Simulation summary

* H solute atom at the Σ3 (112) symmetric tilt grain boundary about [1-10] in fcc Rh, solute coverage of one atom per 0.71 nm²: r2SCAN (remark: not checked against measurements) free-surface segregation energy of an interstitial solute in bulk rhodium (Rh), solute at its post-cleavage position without relocation (negative if favourable) -0.81 eV